Calculated properties

SiH₄ on the (211) surface of iridium precovered with 12.8 fluorine atoms per nm², periodic surface cell of 1.09 square nanometres by rev-vdW-DF2 (remark: this method missed its lab check on clean surfaces; the layer rearranges into a higher form than its reference, and a lower one may exist; a pose with a barely broken bond is lower; an adsorbed state may be short-lived; it may split as it lands) => adsorbate binding energy (negative = attractive) -0.89 eV
amorphous In-Ga-O with In:Ga = 2:1, O atom (bonded to 1 In and 2 Ga; 2.75 Å from the defect) at interstitial H (charge +1; as a hydroxyl; nearest metals In at 2.4 Å, In at 2.4 Å, In at 3.0 Å, Ga at 3.1 Å and Ga at 3.1 Å) by r2SCAN (remark: such values missed their lab check; a learned potential made the glass) => electric quadrupole coupling constant C_Q of the O-17 nucleus 5.84 MHz, η (EFG) 0.35
amorphous In-Zn oxide (In:Zn = 1:5), O atom (of a hydroxyl; neighbours Zn at 1.94 Å (which has 4 O), Zn at 1.97 Å (4 O), Zn at 2.40 Å (4 O); H at 1.014 Å; 1.01 Å from the defect) at interstitial H (charge +1; as a hydroxyl; nearest metals Zn at 2.3 Å, Zn at 2.4 Å, Zn at 2.5 Å, Zn at 2.6 Å and Zn at 3.1 Å) by r2SCAN with half a core hole (remark: such values missed their lab check; a learned potential made the glass) => O K-edge XAS onset shift vs. the same atom in the defect-free structure 1.37 eV, change in oxygen K-edge X-ray absorption centroid energy from that of the same atom without the defect 1.26 eV
chlorinated monoclinic HfO₂(1̄11) surface at a Cl coverage of 9.2 nm⁻², reaction Hf* + 4 Cl* + CH3COOH(g) → Hf vacancy + HfCl3(CH3COO)(g) + HCl(g) at a top Hf atom (originally bonded to 4 O and 3 Cl), in-plane supercell area: 1.31 nm2 by r2SCAN+rVV10 (remark: this method missed its lab check on which materials etch; includes the strain of a crowded layer; may include a rearrangement of the surface) => total reaction energy per atom removed 1.46 eV
Al on the Si site at the (111) twin boundary in MnP-type NiSi, solute coverage 0.88 atoms/nm² by r2SCAN (remark: not checked against measurements; the solute's site lies off the boundary plane) => E_seg (best site, relative to the matching site in bulk NiSi, negative if bound) 0.08 eV
gas-phase oxygen transfer Rh(hfac)(CO) + N2O → RhO(hfac)(CO) + N2, hfac: hexafluoroacetylacetonate by transition-state theory with Eckart tunneling on ωB97M-V//ωB97X-D3(BJ) (remark: this method missed its lab check on rates; needs a change of spin, so may be far slower; a far lower saddle may exist) => base-10 logarithm of the bimolecular rate constant in cm³ molecule⁻¹ s⁻¹ for the singlet path at 100 °C in the high-pressure limit -21.2, base-10 logarithm of the bimolecular rate constant in cm³ molecule⁻¹ s⁻¹ for the singlet path at 200 °C in the high-pressure limit -19.5, base-10 logarithm of the bimolecular rate constant in cm³ molecule⁻¹ s⁻¹ for the singlet path at 300 °C in the high-pressure limit -18.4, base-10 logarithm of the bimolecular rate constant in cm³ molecule⁻¹ s⁻¹ for the singlet path at 400 °C in the high-pressure limit -17.6
Al,Ta-codoped polar orthorhombic Hf₀.₅Zr₀.₅O₂ (Pca2₁) with 6.25% Al and 6.25% Ta on the cation sites, (001) epitaxial film, biaxial strain of 0%, alloy modelled by one Hf₁₄Zr₁₄Al₂Ta₂O₆₄ SQS, spatially uniform switching via a tetragonal structure by r2SCAN+rVV10 (remark: not checked against measurements; the tetragonal structure is distorted) => ferroelectric switching energy barrier 41.7 meV per formula unit, total energy change on polarization reversal with the dopant configuration frozen 3.3 meV per formula unit, half of the polarisation reversal 2P_s along the c-axis 48.4 μC cm⁻²
GaInO₄Zn (P2/m), vacancy-Ga pair (V_Zn–Ga_Zn), ordered cation arrangement, net magnetization 1 μB (q = +2), 0 μB (q = +1) by DD-r2SCAN (remark: one charge is never the lowest (negative U)) => generalized coordinate change ΔQ, charge states +2/+1 3.14 amu^½ Å, largest single-atom relaxation between charge states +2 and +1 0.29 angstrom
a single F adatom on Zr(0001) by RPBE (remark: the same calculation in r2SCAN+rVV10 missed its lab check on barriers; the program warned about an electronic state; the slab's magnetism may be an artefact) => Ed (hopping, easiest direction) 0.271 eV
amorphous In-Ga-Zn oxide (In:Ga:Zn = 3:1:1), In atom (bonded to 6 O; 3.51 Å from the defect) at an O vacancy holding one H (charge +1; as H on metal; the missing O was bonded to 3 In and 1 Zn; nearest metals In at 2.1 Å, In at 2.2 Å, Zn at 2.2 Å, In at 2.4 Å and Ga at 2.9 Å) by r2SCAN (remark: not checked against measurements; a learned potential made the glass; without the cell's charged background, about 0.2 eV higher per unit of positive charge; with the core hole its sign may differ) => initial-state In 1s core-level binding energy shift relative to the In average in the defect-free film 0.52 eV, change in the atom's initial-state In 1s binding energy on introducing the defect 0.14 eV
H-covered Si(001)-2×1, reaction SiCl4(g) + H* → SiCl3* + HCl(g) (exchange with a surface group; the two bonds swap partners) at a surface Si atom, 2.36 nm² cell by ωB97M-V//r2SCAN+rVV10 (remark: not checked against measurements) => pre-reaction adsorption energy, negative when bound -0.38 eV, overall reaction energy, from separated reactants to separated products 0.41 eV, reaction energy ΔE, separated reactants → adsorbed products (before desorption) 0.24 eV, energy needed to release the adsorbed product into the gas phase 0.17 eV
AlNi (Pm3̄m), carbon atoms inserted at random interstitial positions, 2.8 per 100 host lattice sites, initially placed at the site picked by a machine-learned interatomic potential by LDA on PBEsol geometries (remark: the interstitials may not be on their most stable site; many interstitials left their starting site) => change in energy per interstitial if begun instead on the site that a DFT search chose 0.00 eV
one Na atom adsorbed on the Ta-terminated side of a clean θ-TaN(0001) slab by rev-vdW-DF2 (remark: the same calculation in r2SCAN+rVV10 missed its lab check on barriers) => Ed (hopping, easiest direction) 0.026 eV
a Si dangling bond (backed by three O) with added F near the interface of SiO2 on Si(001) (model 2), 2.6 Å into the amorphous SiO2 from interface 1 by HSE06 (remark: one site in one model; the site was built around H, so may be tight; a lower structure may be missing; not checked against measurements) => energy required to remove the F atom to a free neutral atom at fixed defect charge 0 6.97 eV, binding energy referenced to a single F atom in vacuum (Fermi level midway between the Si VBM and CBM, positive for exothermic binding) 6.97 eV, BE relative to gas-phase atomic F (EC − EF = 0 in Si, positive = favorable binding) 6.97 eV
amorphous oxide with a metal composition of In:Ga:Zn = 5:1:3, Zn atom (bonded to 4 O; 3.01 Å from the defect) at interstitial H (charge -1; as a hydroxyl; nearest metals Zn at 2.3 Å, In at 2.6 Å, Ga at 2.8 Å, In at 2.9 Å and Zn at 3.0 Å) by r2SCAN (remark: such values missed their lab check; a learned potential made the glass; it may ionize in a larger cell; metals trap two of the electrons, and in HSE06 such forms are almost never as stable as charge +1) => ⁶⁷Zn quadrupole coupling C_Q (eQV_zz/h) -19.9 MHz, η (EFG) 0.64
Mo (Im3̄m), Si_Mo + C_i defect complex, supercell of 108 sites, d_pair = 2.40 Å, no host neighbors in common, CN(C–Mo) = 5 by PBEsol on rescaled r2SCAN geometries (remark: not checked against measurements; the interaction reaches far, so further shells and periodic images may matter) => binding energy of the complex (positive if association is favoured) -0.732 eV
wurtzite Al₀.₆₇Sc₀.₃₃N(0001) capacitor with short-circuited Pt(111) electrodes, 8 cation planes thick, ordered alloy with zigzag chains of the rarer cation, fcc Pt strained to fit the film, single domain, with 1/3 O added for each outermost cation at its top interface, polarized toward the top interface by TASK on r2SCAN+rVV10 geometries (remark: not checked against measurements; an interface reacted) => change in electron barrier height at the top interface relative to the stoichiometric interface -1.43 eV
C₂SiTi₃ (P6₃/mmc), Bi replacing Ti (Bi_Ti), energetically preferred site among the inequivalent ones by optB86b-vdW on r2SCAN geometries (remark: not checked against measurements) => solution energy of Bi relative to bulk Bi and bulk Ti 6.18 eV
bare Au(111) surface, band of the Au-Si stretch of Si bonded to Au and three C (mixed with the skeletal bend at Si bonded to Au and three C; one mode per cell) at the reacting site after the step SiMe3(NMe2) → SiMe3* + NMe2*, slab model with a cell area of 1.2 nm² by rev-vdW-DF2 (remark: the real surface's full reconstruction is left out; the product may have lower forms) => mean bond distance of the stretching bonds 2.425 angstrom
chlorine substituting for oxygen in amorphous indium gallium zinc oxide (In:Ga:Zn = 5:1:6), site mean by HSE06 (remark: a learned potential made the glass; not checked against measurements; some of the neutral vacancies are shallow in r2SCAN, and may ionise in a larger cell) => Fermi level, counted upwards from the conduction band minimum, at which the ion takes two electrons and parts into a neutral O vacancy and a distant ion (charge +1) 0.62 eV
β-Ga₂O₃ (C2/m), Mg-Hf pair (Mg_Ga–Hf_Ga), lowest-energy configuration for each charge state by DD-r2SCAN (remark: not checked against measurements) => lowest eigenvalue of the elastic dipole tensor in charge state 0 (positive for lattice expansion) 12.1 eV, median of the three elastic dipole tensor eigenvalues for the defect with charge 0 (positive when the crystal tends to expand) 13.6 eV, elastic dipole tensor, max. principal value (q = 0, > 0 for expansion) 14.0 eV
thermal ALD of TiSi2 on Si-terminated C49-TiSi2(021) (axes a < c < b) from TiCpCl3, then SiH3Cl, doses: 10 Pa for 2 s then 100 Pa for 10 s, with 5 s purges by a mean-field microkinetic model on r2SCAN+rVV10//rev-vdW-DF2 (worse than guessing on published processes) (remark: this model missed its lab check; the model has no sink for the precursor's carbon, so any that stays limits growth; saturation is unsure, as dense layers rebuild the surface; no growth of TiSi2, with solid SiC favoured; that may be false, as this functional puts deposition too far uphill) => net number of Si atoms deposited per unit area per cycle at 300 °C 0.00 atoms/nm², net number of Ti atoms deposited per unit area per cycle at 300 °C 0.00 atoms/nm², net number of Si atoms deposited per unit area per cycle at 400 °C 0.00 atoms/nm², net number of Ti atoms deposited per unit area per cycle at 400 °C 0.00 atoms/nm²
otherwise clean AlN(101̄0), reaction SiH3* → SiH2* + H* (decomposition of an adsorbed fragment; the group's H moves to a surface Al atom that is three or more bonds from its site, and its Si atom bonds to a surface N atom that is two bonds from its site) at two bonded surface atoms (Al-H and N-SiH3), computational cell spanning 1.23 nm^2 by transition-state theory on RPBE//r2SCAN+rVV10 (remark: r2SCAN+rVV10 missed its lab check on barriers) => log₁₀(k/s⁻¹) for barrier crossing at 1100 °C 8.7, log₁₀(k/s⁻¹) for barrier crossing at 1350 °C 9.4, log₁₀(k/s⁻¹) for barrier crossing at 1600 °C 9.8
alpha-Al₂O₃, Cu-La pair (Cuᵢ–La_Al), charge +3, spin 1, about C1 symmetry, nucleus: O with 1 Cu at 1.92 Å and 4 Al at 1.93 to 2.14 Å, 1.92 Å from the atom with the most spin by DD-PBE0 on HSE06 geometries => a_iso(¹⁷O) -19.8 MHz, axial component of the ¹⁷O hyperfine tensor, (A∥ − A_iso)/2 -14.2 MHz, net unpaired spin inside the atomic Voronoi polyhedron 0.147 electrons
H interstitial in amorphous In-W-O (In:W = 14:1), sample-averaged value by HSE06 (relaxed in HSE06) + transition-state theory with r2SCAN prefactors (remark: a learned potential made the glass; the activation energy is too high, to judge by measurements on In-Ga-Zn oxides) => log10 of the defect diffusion coefficient in cm²/s at 100 °C, with the Fermi level at the CBM and trapping at charge -1 -18.1, log10 of the defect diffusion coefficient in cm²/s at 200 °C, with the Fermi level at the CBM and trapping at charge -1 -14.7, log10 of the defect diffusion coefficient in cm²/s at 300 °C, with the Fermi level at the CBM and trapping at charge -1 -12.4, log10 of the defect diffusion coefficient in cm²/s at 400 °C, with the Fermi level at the CBM and trapping at charge -1 -10.8
clean GaP(110), reaction Be (adatom) + Ga (top layer) → Be (top layer) + Ga (adatom) (an adatom's exchange into the top layer), 1.25 nm² cell by ωB97M-V//r2SCAN+rVV10 (remark: not checked against measurements) => forward reaction barrier, Ea,fwd 0.41 eV, backward reaction barrier 1.72 eV
gas-phase ligand exchange between IrH₃F₃ and AlH₃ to form IrH₄F₂ and AlH₂F by PBE0-D3(BJ)//ωB97X-D3(BJ) (remark: not checked against measurements; a species has a lower, rearranged form; strong spin-orbit coupling is left out; a species is a high-lying quartet, not what would really form) => reaction enthalpy ΔHr (298 K) -192.6 kJ mol⁻¹
bare Co(0001), ordered monolayer of the carboxylic acid C12H22O2 (R-COOH → RCOO* + ½ H2, R = undec-10-enyl), 4.76 molecules per nm², 1 per cell by optB88-vdW on rev-vdW-DF2 geometries (remark: not checked against measurements; noisy by about 0.05 eV) => work function of the unfunctionalized surface 5.24 eV
m-O₂Zr, Ga replacing Zr (Ga_Zr), spin state with total moment 3 μB for defect charge +2 and 2 μB for defect charge +1 by HSE06 + one-dimensional multiphonon theory (remark: the same atoms are lower as another defect; the host also self-traps holes; such values missed their lab check badly, and real capture can be far faster) => hole capture cross section by direct multiphonon emission at room temperature for the defect in charge state +1 8.3e-20 cm², hole capture cross section by direct multiphonon emission at 150 K for the defect in charge state +1 1.7e-21 cm², hole capture cross section by direct multiphonon emission at 450 K for the defect in charge state +1 5.7e-19 cm², hole capture coefficient Cp at room temperature by direct multiphonon capture, initial charge state +1 5.3e-13 cm³/s, activation energy of the hole capture cross section near 300 K for charge state +1 0.14 eV
the aqueous cleavage of the Ge-O bond of Ge(OH)3-OSiH3 (a cluster model of SiGe's oxide) by oxalic acid, 3 further explicit waters, etchant at 1 mol/L, associative path by LC-ωPBE-D3(BJ)/SMD//B3LYP-D4 (remark: this method missed its lab check; in ωB97M-V/SMD it lies below a neighboring minimum, so is no barrier from that side) => ΔG‡ of TS4 (H transfer) measured from the separated reactants at 25 °C 8.8 kJ mol⁻¹, ΔG(TS6) vs. separated reactants, H transfer, T = 25 °C 31.5 kJ mol⁻¹
silver at the coincidence-lattice interface of rhodium (111) with the (0001) face of β-phase Si₃N₄, 1 solute per 1.56 nm², 25:3 surface unit cell match, twist angle 30°, Si₃N₄ strain 2% and 2% by PBEsol (remark: not checked against measurements; an idealized interface, with no sites tried inside the Si3N4) => minimum segregation energy over all sites, relative to a substitutional site in bulk Rh (negative if bound) -0.98 eV
amorphous Ga-Zn-O with Ga:Zn = 5:1, O atom (bonded to 3 Ga; 2.15 Å from the defect) at interstitial H (charge -1; as a hydroxyl; nearest metals Ga at 2.4 Å, Ga at 2.5 Å, Zn at 2.8 Å, Ga at 2.9 Å and Ga at 3.0 Å) by LAK on r2SCAN geometries (remark: such values missed their lab check; a learned potential made the glass; metals trap two of the electrons; includes a lasting rearrangement of the glass) => electric quadrupole coupling constant C_Q of the O-17 nucleus 4.68 MHz